formula & symmetry & method & remark & energy of formation [eV/atom] \\
\hline
ordered MgS₀.₄Se₀.₂Te₀.₄ & R3m & rMS-RPBEl & doubtful: it includes the strain energy of another functional's geometry & -1.14 \\